DFT results

wurtzite BeS, electrons in the conduction band; r2SCAN + spin-orbit coupling; peak relaxation-time-normalized power factor at room temperature 22 ×10¹⁰ W/(m K² s); peak relaxation-time-normalized power factor at 600 K 65 ×10¹⁰ W/(m K² s); peak relaxation-time-normalized power factor at 900 K 120 ×10¹⁰ W/(m K² s)
Ba₃HfV₂O₉ (C2), at T = 600 K; r2SCAN+U; κ_lat (a axis) 2.7 W/(m K); κL,b 2.8 W/(m K); phonon thermal conductivity parallel to c 2.8 W/(m K)
hexagonal GdInO₃, at T = 600 K; r2SCAN; frequency below which phonons contribute 50% of κL 48 cm^-1; frequency below which phonons contribute 90% of κL 120 cm^-1
Sr₆CaSn(BO₃)₆ (R3̄), electrons in the conduction band; HSE06 + spin-orbit coupling; Seebeck coefficient at room temperature and a carrier concentration of 1e+18 cm⁻³ -435 μV/K; Seebeck coefficient at room temperature and a carrier concentration of 1e+19 cm⁻³ -242 μV/K; Seebeck coefficient at room temperature and a carrier concentration of 1e+20 cm⁻³ -86 μV/K; Seebeck coefficient at room temperature and a carrier concentration of 1e+21 cm⁻³ -17 μV/K